| Crystal | Symmetry | System | Method | Remark | Result | measured |
|---|---|---|---|---|---|---|
| MgZnSi$_2$N$_4$ | I-4, no. 82 | - | vdW-DF | - | computed smallest direct gap 3.906 eV | - |
| Pt2NiAl3 | R3m | - | GGA-PBEsol | - | formation energy from the elements -0.6 eV atom⁻¹ | - |
| C54 TiGe$_2$ | Fddd, no. 70 | - | LDA | - | softest optical mode frequency at q = 0 (negative if unstable) 92.59 cm-1 | - |
| Ca$_6$S$_5$Se | C2/m, no. 12 | - | HISS | - | computed smallest direct gap 4.433 eV | - |
| La2Cu2GeSn | P-6m2 | - | GGA-PBEsol | - | formation energy from the elements -0.6 eV atom⁻¹ | - |
| Lu$_2$S$_3$ | R-3, no. 148 | - | GGA-PBEsol | - | average volume per atom 24 Å³/atom | - |
| fcc Ir | Fm-3m, no. 225 | biaxially strained by +0.8% in the (111) plane | r2SCAN+D3(BJ) | - | ρλ figure of merit for basal-plane transport 3.709 10⁻¹⁶ Ω m²; product of resistivity and electron mean free path along the c direction 3.808 10⁻¹⁶ Ω m²; E$_{strained}$ − E$_{unstrained}$ 4.600 meV/atom; avg. in-plane stress (+ = tension) 6.429 GPa | - |
| Al$_4$NAs$_3$ | Pmm2, no. 25 | using the Ga$_4$NAs$_3$ cell parameters | r²SCAN | - | average distance from each atom to its closest neighbor 2.197 angstrom; mean first-shell distance ⟨R⟩ for the Al site 2.225 angstrom | - |
| Cd$_2$GeSiAs$_4$ | I-42m, no. 121 | - | r2SCAN+SOC | - | electronic density of states near the Fermi level (within about 0.2 eV) 0.119 states/eV per atom | - |
| Nb4C2SeSTe2 | No. 8 | biaxially strained by +0.5% in the (100) plane | rVV10 | without LO-TO splitting | ω$_{max}$(Γ) 555 cm-1 | - |
| Sr4N2HCl | R-3m | - | HSE | - | formation energy from the elements -1.0 eV atom⁻¹ | - |
| ZB InP | - | - | PET-OMAD-S (machine-learned potential) | - | arithmetic mean of the Voigt and Reuss shear moduli 31.63 GPa; Hill Young's modulus E$_H$ 81.36 GPa; second-order elastic constant C$_{11}$ 90.40 GPa; second-order elastic constant C$_{12}$ 49.95 GPa; second-order elastic constant C$_{44}$ 42.69 GPa; Voigt-Reuss-Hill Poisson ratio ν$_{VRH}$ 0.286 | shear modulus 34 GPa, Young's modulus 95 GPa (polycrystal), C11 101.1 GPa (298 K), C12 56.1 GPa (zincblende, 300 K), C44 44.2 GPa (zinc-blende, single crystal, 298 K, average of three measurements, ultrasound velocity), Poisson's ratio 0.36 |